{"formula": "C8H9F8N4NiP", "sg": "C2/c", "xc": "r2SCAN+rVV10", "ΔE_f [eV per atom]": -0.92}
{"formula": "Br4K2Mn", "sg": "P21/m", "xc": "r2SCAN+U+rVV10", "ΔE_f [eV per atom]": -1.65}
{"formula": "Ba2F12KZn3", "sg": "R-3m", "xc": "r²SCAN", "ΔE_f [eV per atom]": -3.01}
{"formula": "Mg2S3Y", "sg": "P-3m1", "xc": "r²SCAN", "ΔE_f [eV per atom]": -1.80}
{"formula": "Ca2MnP3Rh4", "sg": "P-4m2", "xc": "r²SCAN", "ΔE_f [eV per atom]": -0.97}
{"formula": "CaMgO4Pb", "sg": "Imma", "xc": "r²SCAN", "ΔE_f [eV per atom]": -2.19}
{"formula": "InLiS4Zr", "sg": "Imma", "xc": "r²SCAN", "ΔE_f [eV per atom]": -1.39}
{"formula": "LaRh2Y2", "sg": "Cmcm", "xc": "r²SCAN", "ΔE_f [eV per atom]": -0.68}
{"formula": "Cs3Te2OF10", "sg": "I4/mmm", "xc": "r²SCAN", "ΔE_f [eV per atom]": -2.43}
{"formula": "Cu4GaY5", "sg": "P4/mmm", "xc": "r²SCAN", "ΔE_f [eV per atom]": -0.31}
{"formula": "AlCa2Pt4Sn3", "sg": "P-4m2", "xc": "r²SCAN", "ΔE_f [eV per atom]": -0.85}
{"formula": "Bi4MgO28P8", "sg": "P1", "xc": "r²SCAN", "ΔE_f [eV per atom]": -2.11}